Calculated properties

r²SCAN run on TaSi3C2Ge2 (space group P-4m2) finished: density = 6.183 g/cm³, mean distance to the nearest neighbour = 2.109 Å, lattice constant a = 3.058 Å, lattice constant c = 12.48 Å, mean distance from the Ta site to its 8 nearest neighbours = 2.869 Å
GGA-PBEsol run on Ni6RhCo (space group P4/mmm) finished: density = 9.803 g/cm³, mean distance to the nearest neighbour = 2.456 Å, lattice constant a = 4.985 Å, lattice constant c = 3.503 Å, mean distance from the Rh site to its 12 nearest neighbours = 2.508 Å
GGA-PBEsol run on Co9AgCu2 (space group P-1), P-1 site ordering, fraction of unlike pairs = 50% finished: density = 9.536 g/cm³, mean distance to the nearest neighbour = 2.431 Å, lattice constant a = 4.340 Å, lattice constant b = 6.642 Å, lattice constant c = 9.670 Å
r²SCAN run on Zr2W3Cr (space group R-3m) finished: density = 12.33 g/cm³, mean distance to the nearest neighbour = 2.775 Å, lattice constant a = 5.365 Å, lattice constant c = 12.74 Å, mean distance from the W site to its 12 nearest neighbours = 2.885 Å
r²SCAN run on Nb3TiSi2Sn2 (space group P3m1) finished: density = 6.758 g/cm³, mean distance to the nearest neighbour = 2.591 Å, lattice constant a = 3.635 Å, lattice constant c = 13.32 Å, mean distance from the Si site to its 6 nearest neighbours = 2.501 Å
r²SCAN run on NbZnCd2In3 (space group C2/m) finished: density = 7.898 g/cm³, mean distance to the nearest neighbour = 2.963 Å, lattice constant a = 10.22 Å, lattice constant b = 6.010 Å, lattice constant c = 6.013 Å, β of the conventional cell = 124.0 °
r²SCAN run on TiPt3Li2 (space group Cmmm) finished: density = 12.97 g/cm³, mean distance to the nearest neighbour = 2.595 Å, lattice constant a = 4.110 Å, lattice constant b = 11.93 Å, lattice constant c = 3.378 Å, mean distance from the Li site to its 12 nearest neighbours = 2.705 Å
r²SCAN run on In3GaNSb3 (space group Pm) finished: density = 5.963 g/cm³, mean distance to the nearest neighbour = 2.430 Å, lattice constant a = 5.949 Å, lattice constant b = 4.270 Å, lattice constant c = 8.698 Å, β of the conventional cell = 90.36 °
r²SCAN run on In5SnBi2AsTe (space group P1) finished: density = 6.131 g/cm³, mean distance to the nearest neighbour = 2.771 Å, lattice constant a = 6.584 Å, lattice constant b = 8.045 Å, lattice constant c = 8.049 Å, mean distance from the Bi site to its 4 nearest neighbours = 2.918 Å
r²SCAN+D3(BJ) run on N2Se3O (space group Cc) finished: density = 3.991 g/cm³, mean distance to the nearest neighbour = 1.725 Å, lattice constant a = 8.058 Å, lattice constant b = 9.471 Å, lattice constant c = 6.982 Å, β of the conventional cell = 118.7 °
r²SCAN run on Pb5ZnSe5Te (space group P3) finished: density = 6.403 g/cm³, mean distance to the nearest neighbour = 2.775 Å, lattice constant a = 8.834 Å, lattice constant c = 6.232 Å, mean distance from the Pb site to its 4 nearest neighbours = 3.029 Å
GGA-PBEsol run on Na2Zn2GeSn (space group P-6m2) finished: density = 4.932 g/cm³, mean distance to the nearest neighbour = 2.782 Å, lattice constant a = 4.539 Å, lattice constant c = 6.946 Å, mean distance from the Na site to its 12 nearest neighbours = 3.144 Å
r²SCAN run on Al2Ga2NAs3 (space group P3m1) finished: density = 4.532 g/cm³, mean distance to the nearest neighbour = 2.247 Å, lattice constant a = 3.828 Å, lattice constant c = 12.48 Å, mean distance from the Al site to its first shell of neighbours = 2.296 Å
r²SCAN run on BaCaHf2O6 (space group Pmm2) finished: density = 7.450 g/cm³, mean distance to the nearest neighbour = 2.166 Å, lattice constant a = 4.117 Å, lattice constant b = 8.217 Å, lattice constant c = 4.153 Å, mean distance from the Ca site to its 4 nearest neighbours = 2.476 Å
r²SCAN run on NbZrCoSi2 (space group C2/m) finished: density = 6.647 g/cm³, mean distance to the nearest neighbour = 2.416 Å, lattice constant a = 9.943 Å, lattice constant b = 3.704 Å, lattice constant c = 9.215 Å, β of the conventional cell = 118.2 °
GGA-PBEsol run on MnCu2Pt2Pd4 (space group Imm2) finished: density = 13.29 g/cm³, mean distance to the nearest neighbour = 2.633 Å, lattice constant a = 3.832 Å, lattice constant b = 8.093 Å, lattice constant c = 8.045 Å, mean distance from the Mn site to its 12 nearest neighbours = 2.671 Å